First-principles data

harmonic transition-state theory on rev-vdW-DF2 run on the reaction Pt(CH3)3(Cp)* → Pt(CH2)(CH3)2(Cp)* + H* on Si-terminated PtSi(011) (axes b < a < c) (remark: this method missed its lab check on barriers) finished: log10 of the rate constant of the forward reaction in s⁻¹ at 200 °C = 1.1, log10 of the rate constant of the forward reaction in s⁻¹ at 300 °C = 3.0, log10 of the rate constant of the forward reaction in s⁻¹ at 400 °C = 4.3, base-10 logarithm of the per-site reverse rate constant in s⁻¹ at 300 °C and unit coverages = -15.4, log₁₀ of the surface reaction probability per collision from the gas phase at 300 °C = -8.1
harmonic transition-state theory on r2SCAN+rVV10//rev-vdW-DF2 run on F atom transfer from adsorbed SiCl2F to the Si-terminated Mo3Si(110) surface, leaving SiCl2* (remark: the same calculation in rev-vdW-DF2 missed its lab check on barriers) finished: log10 of the rate constant of the forward reaction in s⁻¹ at 200 °C = 5.4, log10 of the rate constant of the forward reaction in s⁻¹ at 300 °C = 6.7, log10 of the rate constant of the forward reaction in s⁻¹ at 400 °C = 7.7, base-10 logarithm of the per-site reverse rate constant in s⁻¹ at 300 °C and unit coverages = 9.5
harmonic transition-state theory on rev-vdW-DF2 run on decomposition of adsorbed cyclo[CH(SiCl)CHCHCHCH] to adsorbed cyclo[CH(Si)CHCHCHCH] and adsorbed Cl on Si-terminated tetragonal MoSi2(112) (remark: this method missed its lab check on barriers; the surface itself rearranges) finished: log10 of the rate constant of the forward reaction in s⁻¹ at 200 °C = 7.7, log10 of the rate constant of the forward reaction in s⁻¹ at 300 °C = 8.8, log10 of the rate constant of the forward reaction in s⁻¹ at 400 °C = 9.5, base-10 logarithm of the per-site reverse rate constant in s⁻¹ at 300 °C and unit coverages = 6.7
harmonic transition-state theory on RPBE//rev-vdW-DF2 run on H atom transfer from adsorbed AlH2Br to the Al-terminated Al3Ti(110) surface, leaving AlHBr* finished: log10 of the rate constant of the forward reaction in s⁻¹ at 200 °C = 9.7, log10 of the rate constant of the forward reaction in s⁻¹ at 300 °C = 10.4, log10 of the rate constant of the forward reaction in s⁻¹ at 400 °C = 10.8, base-10 logarithm of the per-site reverse rate constant in s⁻¹ at 300 °C and unit coverages = 10.9, log₁₀ of the surface reaction probability per collision from the gas phase at 300 °C = 0.0
harmonic transition-state theory on rev-vdW-DF2 run on bond scission in Ti(CH3)Cl* giving TiCl* and CH3* on C49-TiSi2(021) terminated by Si atoms (lattice constants a < c < b) (remark: this method missed its lab check on barriers; the barrier may be too low, as DFT didn't follow the whole path) finished: log10 of the rate constant of the forward reaction in s⁻¹ at 200 °C = 11.3, log10 of the rate constant of the forward reaction in s⁻¹ at 300 °C = 11.5, log10 of the rate constant of the forward reaction in s⁻¹ at 400 °C = 11.7, base-10 logarithm of the per-site reverse rate constant in s⁻¹ at 300 °C and unit coverages = 5.1
harmonic transition-state theory on RPBE//rev-vdW-DF2 run on surface reaction C5H4(C2H5)* → cyclo[C(CHCH3)CHCHCHCH]* + H* on the (10-11) facet of Ru finished: log10 of the rate constant of the forward reaction in s⁻¹ at 200 °C = 13.0, log10 of the rate constant of the forward reaction in s⁻¹ at 300 °C = 13.1, log10 of the rate constant of the forward reaction in s⁻¹ at 400 °C = 13.1, base-10 logarithm of the per-site reverse rate constant in s⁻¹ at 300 °C and unit coverages = 7.6
harmonic transition-state theory on r2SCAN+rVV10//rev-vdW-DF2 run on the reaction cyclo[C(CH2CH3)CH2CH2CH2CH]* → cyclo[C(CH2CH3)CH2CH2CHCH]* + H* on Al-terminated RuAl(100) (remark: the same calculation in rev-vdW-DF2 missed its lab check on barriers) finished: log10 of the rate constant of the forward reaction in s⁻¹ at 200 °C = 4.0, log10 of the rate constant of the forward reaction in s⁻¹ at 300 °C = 5.6, log10 of the rate constant of the forward reaction in s⁻¹ at 400 °C = 6.8, base-10 logarithm of the per-site reverse rate constant in s⁻¹ at 300 °C and unit coverages = 5.8, log₁₀ of the surface reaction probability per collision from the gas phase at 300 °C = -5.5
harmonic transition-state theory on optB88-vdW//rev-vdW-DF2 run on the reaction Ir(acac)* + O* → Ir* + CH3C(O)2CHC(CH3)O* on Ir(111), acac: acetylacetonate (remark: the same calculation in rev-vdW-DF2 missed its lab check on barriers; the saddle is only one stage's, and another may be higher; DFT didn't follow the whole path) finished: log10 of the forward rate constant in s⁻¹ at 200 °C, per site at unit coverages = -2.6, log10 of the forward rate constant in s⁻¹ at 300 °C, per site at unit coverages = 0.3, log10 of the forward rate constant in s⁻¹ at 400 °C, per site at unit coverages = 2.3, base-10 logarithm of the per-site reverse rate constant in s⁻¹ at 300 °C and unit coverages = 7.0
harmonic transition-state theory on r2SCAN+rVV10//rev-vdW-DF2 run on CCHCH2CH(O)CHC* + O* → CCHCH(O)CH2CC* + OH* step on the (110) surface of W (remark: the same calculation in rev-vdW-DF2 missed its lab check on barriers) finished: log10 of the forward rate constant in s⁻¹ at 200 °C, per site at unit coverages = -3.2, log10 of the forward rate constant in s⁻¹ at 300 °C, per site at unit coverages = -0.4, log10 of the forward rate constant in s⁻¹ at 400 °C, per site at unit coverages = 1.6, base-10 logarithm of the per-site reverse rate constant in s⁻¹ at 300 °C and unit coverages = 1.7
harmonic transition-state theory on rev-vdW-DF2 run on H atom transfer from adsorbed CH2CNH to the Si-terminated NiSi2(111) surface, leaving CH2CN* (remark: this method missed its lab check on barriers) finished: log10 of the rate constant of the forward reaction in s⁻¹ at 200 °C = -1.3, log10 of the rate constant of the forward reaction in s⁻¹ at 300 °C = 1.4, log10 of the rate constant of the forward reaction in s⁻¹ at 400 °C = 3.3, base-10 logarithm of the per-site reverse rate constant in s⁻¹ at 300 °C and unit coverages = 3.0, log₁₀ of the surface reaction probability per collision from the gas phase at 300 °C = -0.4
harmonic transition-state theory on optB88-vdW//rev-vdW-DF2 run on surface reaction between MoF5* and AlH2* giving MoF4* and AlH2F* on molybdenum (110) (remark: the same calculation in rev-vdW-DF2 missed its lab check on barriers) finished: log10 of the forward rate constant in s⁻¹ at 200 °C, per site at unit coverages = 8.7, log10 of the forward rate constant in s⁻¹ at 300 °C, per site at unit coverages = 9.2, log10 of the forward rate constant in s⁻¹ at 400 °C, per site at unit coverages = 9.5, base-10 logarithm of the per-site reverse rate constant in s⁻¹ at 300 °C and unit coverages = -3.0
harmonic transition-state theory on rev-vdW-DF2 run on reaction cyclo[CCHCH2CHCHCHCHCH]* → CHCHCHCHCHCH2CHC* on Al-terminated θ-CuAl2(001) (remark: this method missed its lab check on barriers) finished: log10 of the rate constant of the forward reaction in s⁻¹ at 200 °C = 0.9, log10 of the rate constant of the forward reaction in s⁻¹ at 300 °C = 3.1, log10 of the rate constant of the forward reaction in s⁻¹ at 400 °C = 4.6, decadic logarithm of the backward rate coefficient in s⁻¹ at 300 °C = -0.9
harmonic transition-state theory on RPBE//rev-vdW-DF2 run on reaction Rh(C2H4)2(Cp)* + H* → Rh(C2H4)2* + CpH* on Si-terminated MnP-type RhSi(011) (axes b < a < c) (remark: DFT didn't follow the whole path) finished: log10 of the forward rate constant in s⁻¹ at 200 °C, per site at unit coverages = 1.7, log10 of the forward rate constant in s⁻¹ at 300 °C, per site at unit coverages = 3.8, log10 of the forward rate constant in s⁻¹ at 400 °C, per site at unit coverages = 5.4, base-10 logarithm of the per-site reverse rate constant in s⁻¹ at 300 °C and unit coverages = -8.2
harmonic transition-state theory on r2SCAN+rVV10//rev-vdW-DF2 run on H atom transfer from adsorbed CHOH to the Si-terminated Mo5Si3(110) surface, leaving COH* (remark: the same calculation in rev-vdW-DF2 missed its lab check on barriers) finished: log10 of the rate constant of the forward reaction in s⁻¹ at 200 °C = 9.8, log10 of the rate constant of the forward reaction in s⁻¹ at 300 °C = 10.5, log10 of the rate constant of the forward reaction in s⁻¹ at 400 °C = 11.0, base-10 logarithm of the per-site reverse rate constant in s⁻¹ at 300 °C and unit coverages = 4.2
harmonic transition-state theory on RPBE//rev-vdW-DF2 run on dissociation of adsorbed SiCl2OH into adsorbed SiCl2 and OH on the Si-terminated (112) surface of tetragonal WSi2 (remark: no saddle, as the path falls straight to the products) finished: log10 of the rate constant of the forward reaction in s⁻¹ at 200 °C = 13.0, log10 of the rate constant of the forward reaction in s⁻¹ at 300 °C = 13.1, log10 of the rate constant of the forward reaction in s⁻¹ at 400 °C = 13.1, base-10 logarithm of the per-site reverse rate constant in s⁻¹ at 300 °C and unit coverages = 9.6
harmonic transition-state theory on rev-vdW-DF2 run on decomposition of surface-bound CH2CHCH2 to surface-bound CH2CHCH and hydrogen adatom on Rh(211) (remark: this method missed its lab check on barriers) finished: log10 of the rate constant of the forward reaction in s⁻¹ at 200 °C = 6.4, log10 of the rate constant of the forward reaction in s⁻¹ at 300 °C = 7.4, log10 of the rate constant of the forward reaction in s⁻¹ at 400 °C = 8.2, base-10 logarithm of the per-site reverse rate constant in s⁻¹ at 300 °C and unit coverages = 9.1